Computed values

According to DFT-r2SCAN, Li₂AgPb [F4̄3m, #216] has a colour CIELAB (L*) of 55, a colour CIELAB (a*) of 41, a colour CIELAB (b*) of -20 and a colour CIELAB (C*) of 46.
According to r2SCAN+U, Ag₃MnF₇ [Cm, #8] has an electron effective mass of 34.00 m_e.
At the DFT-r2SCAN level, Pt₉AgGa₂ [P4/mmm, #123] shows an absorption of a small sphere in water (400 to 700 nm) of 13 μm²/μm³ and an absorption of a small sphere in water (700 to 1350 nm) of 4.1 μm²/μm³.
According to DFT-r2SCAN, Zr2O(AsO4)2 [C2/m] has a mean Bader charge (Zr) of 2.76 e, a mean Bader charge (As) of 2.92 e and a mean Bader charge (O) of -1.26 e.